Simulation summary

MgY on diamond(111) by DFT (r2SCAN) -> interfacial energy 1.86 J/m^2
SrMg2Bi2(10-11) on top of Zr3GeO8(103) by r²SCAN+rVV10 with HSE06 band edges -> valence band step from Zr3GeO8 to SrMg2Bi2 4.04 eV, conduction band step from Zr3GeO8 to SrMg2Bi2 -1.11 eV
Ni(111)/rock salt-type KBr(001) interface by r²SCAN+rVV10 (remark: this method failed a lab check: a work of adhesion's change between two substrates) -> work of interfacial separation per unit area 0.49 J/m^2, adhesion work (no more than twice the surface energy of the metal) 0.49 J/m^2, wetting angle 143 °
FeW on amorphous ZrO2 by DFT (r2SCAN) (remark: a learned potential made the glass) -> work function of the metal surface exposed by separating the interface 4.374 eV, work per unit area to separate the interface without relaxation 3.075 J/m^2
P21/c MoO2(10-1) on Pm-3m NiAl(110) by r²SCAN+rVV10 -> interface separation energy 1.80 J/m^2, shortest nearest-neighbor distance across the interface 1.79 Å, work function difference (MoO2 minus NiAl) -0.06 eV
GeO2/Ge(100) interface, slab 2 of 3 by r²SCAN+rVV10 (remark: an idealized interface; not checked against measurements) -> inverse interfacial capacitance density at fixed ionic positions 2.4 m²/F, EOT increase with ions held fixed 0.8 Å
NbB2(10-11) contact to Y2O3(110) by r²SCAN+rVV10 with HSE06 band edges (remark: this method failed a lab check: a barrier's change between two metals on one substrate) -> Schottky barrier Φn 1.93 eV, Schottky barrier Φp 3.75 eV
cubic CuI(110)/AlInAs2(100) [zincblende (110)] interface, coincidence cell 3 by r²SCAN+rVV10 -> interface separation work (W_sep) 0.60 J/m^2, distance between the closest film and substrate atoms 2.27 Å, interface dipole Δ 0.27 eV
CuSe2(010)/ZnO(11-20) interface by r²SCAN+rVV10 -> shortest nearest-neighbor distance across the interface 2.56 Å, interface dipole Δ -0.47 eV
InAlAs2(001)–Hf3Si2 interface by r²SCAN with HSE06 band edges (remark: this method failed a lab check: a barrier's change between two contacts on one III–V crystal; this method failed a lab check: a barrier's change between two nitrides or other such compounds on Si or Ge) -> Schottky barrier Φn 0.28 eV, Schottky barrier Φp 1.08 eV
Si(110)–Ti5Si3 interface, with segregated In by DFT (r2SCAN) -> interfacial energy 0.83 J/m^2
W(110) on Ti-ended Ti2GaC(0001) (211 MAX structure) by r²SCAN+rVV10 -> work of interfacial separation per unit area 5.85 J/m^2, adhesion work (no more than twice the surface energy of the metal) 5.85 J/m^2, wetting angle 60 °, separation between the metal and substrate slabs 2.33 Å
PtCoO2(01-12) contact to ScAlCO(10-11) by r²SCAN+rVV10 with HSE06 band edges (remark: this method failed a lab check: a barrier's change between two metals on one substrate) -> Schottky barrier Φn 1.13 eV, Schottky barrier Φp 0.04 eV
NbGe2(0001)/fcc Co(111) interface by r²SCAN+rVV10 -> interface separation energy 4.05 J/m^2, shortest nearest-neighbor distance across the interface 2.43 Å, work function difference (NbGe2 minus Co) -0.87 eV
Pmc21 AlInN2(010) [wurtzite (10-10)] on Pnma Sr2Ge(100) by r²SCAN+rVV10 -> interface separation energy 1.98 J/m^2, shortest nearest-neighbor distance across the interface 2.44 Å, interface dipole Δ 1.98 eV
P6/mmm MgB2(10-11) on Pm-3m RbCaF3(100) by r²SCAN+rVV10 with HSE06 band edges (remark: this method failed a lab check: a barrier's change between two metals on one substrate) -> Schottky barrier Φn 2.36 eV, Schottky barrier Φp 6.36 eV
β-Ga2O3(100)–CaMg2 interface by DFT (r2SCAN) -> interfacial energy -3.73 J/m^2
β-Ga2O3(001)–ScRu interface by r²SCAN with HSE06 band edges (remark: this method failed its lab check) -> Schottky barrier Φn -0.07 eV, Schottky barrier Φp 4.26 eV
ScSe(100)/Ni(100) interface by r²SCAN+rVV10 -> interface separation energy 2.56 J/m^2, shortest nearest-neighbor distance across the interface 2.27 Å, work function difference (ScSe minus Ni) -2.04 eV
ZrNi on GaN(000-1) by DFT (r2SCAN) -> interfacial energy -0.45 J/m^2
largely disordered Sc in contact with ZrO2, with 7 O/nm² at the interface by DFT (r2SCAN) (remark: a learned potential made the glass; this method failed its lab check) -> WF_eff 3.288 eV
TiO2(100) (P4_2/mnm) on top of MgTe(10-10) by r²SCAN+rVV10 with HSE06 band edges -> valence band step from MgTe to TiO2 -2.39 eV, conduction band step from MgTe to TiO2 -2.13 eV
R-3m B6As(10-11) on Fd-3m Si(110) by r²SCAN+rVV10 -> interface separation energy 4.13 J/m^2, shortest nearest-neighbor distance across the interface 1.99 Å, interface dipole Δ 0.78 eV
P43212 ZnP2(001) on P-4m2 AlInP2(001) [zincblende (100)] by r²SCAN+rVV10 with HSE06 band edges -> valence band step from AlInP2 to ZnP2 -0.12 eV, conduction band step from AlInP2 to ZnP2 -0.18 eV